Calculated properties

BaLu2S4 (#62); DFT (r2SCAN); elastic constant C44: 44.8 GPa; elastic constant C55: 34.0 GPa; elastic constant C66: 38.4 GPa
NbAl (#65); DFT (r2SCAN); elastic constant C44: 80.8 GPa; elastic constant C55: 135 GPa; elastic constant C66: 135 GPa